gas-phase reaction SiH3(OSiH3) → SiH2(OSiH3) + H | PBE0-D3(BJ) | BDE_298: 368.2 kJ mol⁻¹ | ΔS(298 K, 1 bar) for the reaction: 128 J/(mol K)
one adsorbed Rh atom at an A-type step (square microfacet) of Rh(111) with an alternating Rh–Ge step edge | transition-state theory on r2SCAN+rVV10 with PBEsol's prefactor (remark: this method missed its lab check on barriers; the adatom is metastable, as it's lower once it enters or rearranges the surface; the slab's magnetism may be an artefact; the added element's arrangement is assumed) | Γ_hop per path on the terrace at 25 °C: 3.4e+10 s⁻¹ | Γ_hop per path on the terrace at 100 °C: 7.5e+10 s⁻¹
low-density amorphous InGaZnO₄ (4.75 g/cm³), O atom (bonded to 2 In and 2 Zn at 1.99 to 2.18 Å), no defects, quench #7 | HSE06 on r2SCAN geometries (remark: such values missed their lab check; a learned potential made the glass) | C_Q(¹⁷O): 2.69 MHz
alpha-quartz silicon dioxide, F-N pair (Fᵢ–N_O), charge +1, spin 1/2, about C1 symmetry, nucleus: O with 2 Si at 1.58 to 1.63 Å, 2.73 Å from the atom with the most spin | HSE06 | smallest-magnitude principal value of the ¹⁷O hyperfine tensor: 3.43 MHz | intermediate-magnitude principal value of the ¹⁷O hyperfine tensor: 3.47 MHz | ¹⁷O A-tensor eigenvalue of largest magnitude: -9.26 MHz | core-polarization contribution to the ¹⁷O isotropic hyperfine coupling constant: 3.28 MHz
RuO* → Ru* + O* on Ru(0001) | optB88-vdW//rev-vdW-DF2 (remark: this method puts whole depositions too far uphill) | ΔE of reaction with adsorbates at infinite separation: -0.51 eV
a-InGaO (In:Ga = 1:1), In atom (bonded to 5 O; 3.45 Å from the defect) at an O vacancy holding one H (charge -1; as H on metal; the missing O was bonded to 1 In and 2 Ga; nearest metals Ga at 1.9 Å, Ga at 2.0 Å, In at 2.2 Å, In at 3.1 Å and Ga at 3.2 Å) | r2SCAN (remark: such values missed their lab check, which had only other elements; a learned potential made the glass; it may ionize in a larger cell; metals trap two of the electrons, and in HSE06 such forms are almost never as stable as charge +1) | QCC C_Q for In-115: -255 MHz | EFG asymmetry parameter η: 0.36
the gas-phase dissociative ionization e⁻ + CoCp(CO)(N2) → CoCp(N2) + CO⁺ + 2 e⁻ | PBE0-D3(BJ)//ωB97X-D3(BJ) (remark: not checked against measurements; a ground state's spin is unsure) | thermodynamic threshold energy at 0 K: 15.15 eV
hydroxylated monoclinic ZrO2(-111), with 4.5 bridging OH per nm², tetrakis(dimethylamido)hafnium adsorbed on a full inhibitor layer of (dimethylamino)trimethylsilane (bound by SiMe3(NMe2) + H* → SiC3H9* + C2H7N; 3.0 per nm²), less one molecule per cell,, 1.33 nm² cell, gas at 10 Pa | transition-state theory on r2SCAN+rVV10 (remark: not checked against measurements; with estimated vibrations) | lg θeq for molecular adsorption at 250 °C, with no reactions considered: -11.1
N occupying the oxygen site in amorphous 10:1:1 In-Ga-Zn oxide, oxygen site, original nearest neighbors: Zn 2.03 Å, In 2.13 Å, In 2.16 Å, In 2.37 Å | HISS (remark: a learned potential made the glass; not checked against measurements, and a related check on crystals missed; a single hole may be bound too weakly; one site in one model; includes a lasting rearrangement of the glass) | trap depth Ec − Et (+1/0): 0.86 eV | trap level Et − Ev (+1/0): 2.05 eV
silyl-transfer reaction ScCl₃ + SiHCl₃ → Sc(SiCl₃)Cl₂ + HCl in the gas phase | CCSD(T)//ωB97X-D3(BJ) (remark: not checked against measurements) | ΔH of reaction at 298 K: 147.1 kJ mol⁻¹
β-phase Si₃N₄(0001) with 6.0 NH₂ and 6.0 NH per square nanometre and CO adsorbed on it, undissociated, 0.67 molecules/nm² | RPBE-D3//r2SCAN+rVV10 (remark: not checked against measurements; at best metastable, as a reacted form is lower in r2SCAN+rVV10) | binding energy to the surface (negative if bound): -0.17 eV
wurtzite gallium(III) nitride, H-Al pair (Hᵢ–Al_Ga), charge +1, Cs symmetry, local vibrational mode: the 2nd highest of 6 | HSE06 at r2SCAN's lattice (remark: may lie within the host's longitudinal optical band) | harm. freq.: 762 cm⁻¹
gas-phase dissociation CHF2CH2 → CH2=CF2 + H, parent molecule: 2,2-difluoroethyl radical | CCSD(T)//ωB97X-D3(BJ) (remark: not checked against measurements) | D_0: 1.51 eV
the reactant complex of the gas-phase reaction Si(OCH3)3(CH2CH2CH3) + cyclo[OSiH2OSiH2] → Si(OCH3)2(CH2CH2CH3)(OSiH2OSiH2OCH3), singlet; second reactant: a molecular model of a siloxane ring of two Si; surface modeled: silica | PBE0-D3(BJ)//ωB97X-D3(BJ) (remark: not checked against measurements) | ΔH_298 with respect to the isolated reactants: -33.2 kJ mol⁻¹
isolated neutral Sr–Nb atom pair, lowest-energy electronic solution found, classical scattering integral over the repulsive part of the pair potential, energy as ECM | scalar-relativistic ωB97M-V (remark: not checked against measurements) | diffusion cross section at 100 eV: 4.92 Å² | diffusion cross section at 300 eV: 3.10 Å² | diffusion cross section at 1000 eV: 1.66 Å² | diffusion cross section at 3000 eV: 0.857 Å²
ordered Hf₀.₅Zr₀.₅O₂ (Cmmm), Sc substitutional on Hf (ScHf) | DD-RSH-CAM (remark: less sure for a partly filled d or f shell; a lower state may be missing; the carriers may be the host's own; a charge may not be stable; this method missed its lab check) | trap level Et − Ev (+1/0): 1.07 eV | trap depth Ec − Et (+1/0): 5.38 eV
hydroxylated α-Al2O3(0001), with 15.3 bridging OH per nm², loss peak (mostly the O-H stretch of OH bonded to two Al; the lower in wavenumber of 2 such) in the infrared difference spectrum (after less before, reacting groups only, field normal to the surface, 20 cm-1 line width) of the step O-H* + HfI4 → O-HfI3* + HI, 1.4 nm² cell | r2SCAN+rVV10 (remark: not checked against measurements; the product may have lower forms) | integrated IR intensity of a single line as high as the loss peak, per cell: 18 km/mol
gas-phase reaction HfI4 + Si(OCH3)(OSiH3)3 → Hf(CH3O)I3 + SiI(OSiH3)3, second reactant: a molecular model of a methoxy group; surface modeled: silica | ωB97X-D3(BJ) | new Hf–O bond length in the first product: 1.87 Å | Hf–O Mayer bond order in the first product (new bond): 1.21 | Hirshfeld stockholder charge on the first product's hafnium atom: 0.52 e | length of the newly formed Si–I bond in the second product: 2.43 Å | Si–I Mayer bond order in the second product (new bond): 1.07 | Hirshfeld charge q(Si) at the reaction site of product 2: 0.53 e
the gas-phase dissociative electron attachment e⁻ + NiCl2(OH2) → NiCl(OH2) + Cl⁻ | CCSD(T)//ωB97X-D3(BJ) (remark: not checked against measurements) | thermodynamic threshold energy at 0 K: -0.27 eV
clean Si(001)-2×1, with one C atom in the nearest like top site that isn't bonded to the site, reaction AsH3(g) → AsH2* + H* (dissociative adsorption) at the two atoms of one dimer (bare Si and bare Si), 2.36 nm² cell | r2SCAN+rVV10 | R(As-Si) in the transition-state geometry, new bond: 2.41 Å | R(H-Si) in the transition-state geometry, new bond: 2.15 Å | d(As–H) at the TS (bond cleaved): 1.63 Å | lower bound on ν_imag at the transition state: 852 cm⁻¹
B₂LaRh₃ (P6/mmm), DFT-r2SCAN optimised crystal structure | r2SCAN | ρ₀λ product along a (constant mean free path approximation): 21.7 ×10⁻¹⁶ Ω m² | ρ₀λ product along c (constant mean free path approximation): 5.34 ×10⁻¹⁶ Ω m² | product of bulk resistivity and electron mean free path ρ0λ (constant λ, conductivity averaged over directions): 10.7 ×10⁻¹⁶ Ω m²
amorphous HfO₂ surface at a coverage of 6.7 OH per nm², C atom (bonded to 3 H and S) of intact adsorbed MeSH, areal coverage of 0.84 per square nanometer | r2SCAN ΔSCF on r2SCAN+rVV10 geometries (remark: not checked against measurements; one small patch, and a learned potential made the glass) | core-level C 1s binding-energy shift (relative to C bonded to 3 H and S in gaseous MeSH): -1.21 eV | initial-state part of the C 1s shift (relative to C bonded to 3 H and S in gaseous MeSH): 0.25 eV | final-state (screening) part of the C 1s shift (relative to C bonded to 3 H and S in gaseous MeSH): -1.46 eV
amorphous In-Ga-Zn-O (In:Ga:Zn = 1:2:1), In atom (with a share of the trapped electrons; neighbours O at 2.14, 2.17, 2.28, 2.37 and 2.40 Å; nearest metal In at 2.81 Å; 2.97 Å from the defect) at interstitial H (charge -1; as a hydroxyl; nearest metals Zn at 2.3 Å, Zn at 2.4 Å, Ga at 2.5 Å, In at 2.7 Å and In at 3.0 Å) | LAK on r2SCAN geometries (remark: such values missed their lab check, which had only other elements; a learned potential made the glass; metals trap two of the electrons, and in HSE06 such forms are almost never as stable as charge +1) | QCC C_Q for In-115: -274 MHz | EFG asymmetry parameter η: 0.68
the reaction cyclo[C(CH3)CH2CH2CHCHCH]* → cyclo[C(CH3)CH2CHCHCHCH]* + H* on Mo(110) | optB88-vdW//rev-vdW-DF2 (remark: not checked against measurements) | ΔE of reaction with adsorbates at infinite separation: -0.51 eV
c-boron nitride, Mg substitutional on B (MgB), [defect] = 1×10²⁰ cm⁻³, q = -1, ignoring scattering from mobile carriers | PBEsol (partly with r2SCAN force constants) + T-matrix and Boltzmann transport (remark: the same calculation in r2SCAN missed its lab check on dopants that give free carriers; the defect's scattering is probably a little low) | suppression of the phonon thermal conductivity at 300 K: 54 % | increase in inverse thermal conductivity at 300 K: 1.3 m K/kW
Al₃Y (P6₃/mmc), off-stoichiometric, +0.2 at.% Y | PBEsol + transition-state theory with r2SCAN vibrations (remark: the same calculation in r2SCAN missed its lab check on diffusion in compounds; a lower path may exist) | Ea of Al net-transport diffusivity (not tracer) at 300 °C, ∥ c: 1.46 eV | lg D of Al parallel to c at 100 °C, mass-transport diffusivity rather than tracer diffusivity, D in cm² s⁻¹: -23.7 | lg D of Al parallel to c at 300 °C, mass-transport diffusivity rather than tracer diffusivity, D in cm² s⁻¹: -16.9 | lg D of Al parallel to c at 400 °C, mass-transport diffusivity rather than tracer diffusivity, D in cm² s⁻¹: -15.0
diamond cubic elemental silicon (Fd3̄m), substitutional Cr atom (CrSi), charge -1, spin 3/2, about C3v symmetry, nucleus: Cr with 4 Si at 2.43 Å, part of the defect and with the most spin | HSE06 (remark: not checked against measurements) | ⁵³Cr quadrupolar coupling constant CQ: 34.3 MHz | EFG asymmetry parameter η: 0.00
Cu self-diffusion along the Σ3 (111)[1-10] symmetric tilt grain boundary in fcc Cu | PBEsol (remark: the same calculation in r2SCAN missed its lab check) | Cu vacancy formation energy: 1.27 eV | Cu self-interstitial formation energy: 3.58 eV
adsorbed atomic Br on the Si termination of C54-TiSi₂(111) with Si preadsorbed at 18.4 atoms nm⁻², slab area 1.36 × 10⁻¹⁴ cm² per cell | rev-vdW-DF2 (remark: the surface itself rearranges; the layer rearranges into a lower form than its reference; an adsorbed state may be short-lived; the layer is metastable) | Bader net charge Q_ads: -0.64 e | ΔΦ_ads: 0.27 eV | highest harmonic vibrational frequency of the adsorbate: 194 cm⁻¹
substitutional Ge_(1−x)C_x (Fd-3m, x = 3.12%, [C] = 1.4×10²¹ cm⁻³), non-SOC calculation, ordered array of neutral impurities, host at its undoped r2SCAN lattice constants, conduction band edge defined at L | r2SCAN (remark: not checked against measurements; the band edge that is followed isn't the host's outermost in this method) | computed band gap of the pristine host: 0.448 eV
a single Cu adatom on W(110) with In in a quarter of its top layer | r2SCAN+rVV10 (remark: not checked against measurements; the added element's arrangement is assumed) | hopping diffusion barrier E_hop along the lowest-barrier direction: 0.811 eV
HfO₂/SiO₂/Si₀.₇₅Ge₀.₂₅(001) (channel strained to Si), Si atom (bonded to 1 P at 2.29 Å, 2 Si at 2.37 to 2.38 Å and 1 Ge at 2.40 Å; bonded to the added P; 1.8 Å into the Si0.75Ge0.25 from the Si0.75Ge0.25/SiO2 interface at the channel's upper face) at a Si dangling bond (backed by one Ge, one O and one Si) with P in place of the Si (charge 0; 0.5 Å into the Si0.75Ge0.25 from the Si0.75Ge0.25/SiO2 interface at the channel's upper face) in a stack | r2SCAN ΔSCF on HSE06 geometries (remark: atoms' shifts narrowly missed their lab check; one small model of the interface; the alloy is an ordered stand-in; the frozen core made Si's shifts 12% too large in test molecules) | ΔBE(Si 2p) vs. the interior average of defect-free Si₀.₇₅Ge₀.₂₅: 0.11 eV